When a surface Ir atom (bonded to H and 9 Ir, and to 2 B of the adsorbate; 0.2 Å above the adsorbate-free surface's top heavy atom) beside reacted B2H6 (split into B2H3 (on Ir) and 3 × H (on Ir)) on bare Ir(111) (coverage 0.98 per nm²) is calculated with PBEsol ΔSCF on r²SCAN+rVV10 geometries (remark: its lab check passed, but had no case like this; other products may be lower), the Fermi-referenced Ir 4f7/2 XPS binding energy calibrated to a single measured peak is 60.76 eV and the Ir 4f7/2 binding energy shift relative to the substrate peak is -0.05 eV.